Calculated properties

Crystal & System & Functional & Remark & ω_harm of the guest (highest mode, fixed host) [cm-1] & 2nd highest harmonic frequency from the guest-only partial Hessian [cm-1] & 3rd highest harmonic frequency of the guest (host atoms fixed) [cm-1] & ω_harm of the guest (4th highest mode, fixed host) [cm-1] & ω_harm of the guest (5th highest mode, fixed host) [cm-1] \\
\hline
amorphous As2Se3 & one triplet O2 molecule, at one cell's bottleneck, centred 1.57 Å from the nearest atom of the undisturbed glass, closest contact O to As 2.91 Å, at the transition state & r²SCAN+rVV10 & a learned potential made the glass; the search can miss sites where the gas takes an electron or reacts; one of the path's saddles is unconfirmed, so the barrier may be too low & 1530 & 170 & 160 & 130 & 110 \\